Calculated properties

Within PET-OMat-S (machine-learned potential), a nanosheet of SnGeCr$_2$Te$_6$ (remark: doubtful: the cell and its end members may not have kept one structure) is found to have a mixing energy relative to isostructural GeCrTe$_3$ and SnCrTe$_3$ sheets of 3.600 meV atom⁻¹.